Computed values

compound	system	theory	remark	result
amorphous InGaZnO4 of low density (5.53 g/cm³)	Ga atom (bonded to 4 O; 3.88 Å from the defect) at an O vacancy holding two H (charge 0; as two H on metals; the missing O was bonded to 2 In and 2 Zn; nearest metals In at 2.0 Å, Zn at 2.2 Å, In at 2.3 Å, Zn at 2.5 Å and Zn at 3.5 Å)	r²SCAN	not checked against measurements; a learned potential made the glass; with the core hole its sign may differ	Ga 1s binding energy shift in the initial-state approximation, relative to the Ga mean in the pristine film 0.18 eV; defect-induced initial-state shift in the Ga 1s binding energy of the same atom 0.05 eV
silanol-terminated SiO₂ (α-cristobalite, (101) face) with 4.9 single ≡Si–OH sites per nm²	N atom (in C4H14N3Zr; bonded to 2 C and Zr; one of 2 alike) of the adsorbed product of the step O-Zr(NMe2)3* + NH3 → O-Zr(NH2)(NMe2)2* + HNMe2 (earlier: Zr(NMe2)4 binds at O-H and loses NMe2 as HNMe2), adsorbed at a surface density of 0.61 × 10¹⁴ per cm²	r2SCAN on r2SCAN+rVV10 geometries	the product may have lower forms	Bader charge on N in the ground state -1.31 e; Bader charge of N with the core hole (hole charge included) -1.21 e; adsorbate Bader electron gain in the core-hole state (overstates charge transfer) 0.12; full span of initial-state N 1s XPS shifts within the set of like atoms (highest − lowest) 0.13 eV